Simulation summary

r2SCAN meta-GGA run on MgO [Fm-3m], Pd on Mg's site, charge +2 finished: onsite force constant Φ_ii of the palladium atom along any direction = 38.7 eV/Å²